Calculated properties

r2SCAN+rVV10 run on monoclinic Rb2KLuBr6 [Pc] finished: magnetic moment = 0.00 μB per atom
r²SCAN run on rhombohedral ordered NiSb1.5As1.5 [R-3] finished: magnetic moment = 0.00 μB per atom
r2SCANh run on monoclinic BeClF [P2_1/c] finished: magnetic moment = 0.00 μB per atom
r²SCAN run on cubic Ba2TiReO6 [Fm-3m] finished: magnetic moment = 0.00 μB per atom
r²SCAN run on RbKLuYO4 [Pmma] finished: magnetic moment = 0.00 μB per atom
r²SCAN run on cubic HfCo3B [Pm-3m] finished: magnetic moment = 0.00 μB per atom
r2SCAN+rVV10 run on CuBrCl [P21] finished: magnetic moment = 0.00 μB per atom
r2SCAN+rVV10 run on trigonal Si4BiAs5 [P-3m1] finished: magnetic moment = 0.00 μB per atom
HSE06 run on monoclinic ZnBe4O5 [P2_1] finished: magnetic moment = 0.00 μB per atom
r²SCAN run on Hf3InC [Pm-3m] finished: magnetic moment = 0.00 μB per atom
r2SCAN+U+rVV10 run on tetragonal Tl2MoCl5 [I4/mcm] finished: magnetic moment = 0.00 μB per atom
HSEsol run on tetragonal Tl2CdGeTe4 [I-42m] finished: magnetic moment = 0.00 μB per atom
HSE06 run on tetragonal CsInI2 [P4/nmm] finished: magnetic moment = 0.00 μB per atom
r²SCAN run on monoclinic Tc2P3 [C2/m] finished: magnetic moment = 0.00 μB per atom
PBE run on MoNiP2 [P63/mmc] finished: magnetic moment = 0.00 μB per atom
rev-vdW-DF2 run on trigonal Tl2Se [P-3m1] finished: magnetic moment = 0.00 μB per atom
PBE run on hexagonal VNi3B4 [P6_3/m] finished: magnetic moment = 0.00 μB per atom
r²SCAN run on rhombohedral Zn2AlCr3Se8 [R-3m] finished: magnetic moment = 0.00 μB per atom
r²SCAN run on orthorhombic BaMn3CuP3 [Cmmm] finished: magnetic moment = 0.00 μB per atom
HSE06 run on scheelite-type ZrGeO4 finished: magnetic moment = 0.00 μB per atom
r²SCAN run on KLuS2 [P63/mmc] finished: magnetic moment = 0.00 μB per atom
HSE06 run on tetragonal B2AsP [I-42d] finished: magnetic moment = 0.00 μB per atom
PBE run on orthorhombic LiRh6Ga [Cmmm] finished: magnetic moment = 0.00 μB per atom
PBE run on orthorhombic ScPtIn [Pnma] finished: magnetic moment = 0.00 μB per atom
PBE run on Na3AuV2O4 [P-3m1] finished: magnetic moment = 0.00 μB per atom
r2SCAN+D4 run on hexagonal CdZnAsBr7 [P6_3mc] finished: magnetic moment = 0.00 μB per atom
r2SCAN+U run on monoclinic MnCrO4 [P2/c] finished: magnetic moment = 0.83 μB per atom [experiment: Mn0.5Cr0.5O2 (alloy, orthorhombically distorted rutile, CaCl2 type, Pnnm): saturation moment per atom 0.107 μB]
r²SCAN run on HfCoSn [F-43m] finished: magnetic moment = 0.00 μB per atom
r2SCAN+rVV10 run on trigonal Li2Pt(OH)6 [P312] finished: magnetic moment = 0.00 μB per atom
HSE06 run on KSrTaO4 [P3m1] finished: magnetic moment = 0.00 μB per atom
r²SCAN run on LaB9 [P-3m1] finished: magnetic moment = 0.00 μB per atom
PBE run on orthorhombic EuMgZn [Pnma] finished: magnetic moment = 2.43 μB per atom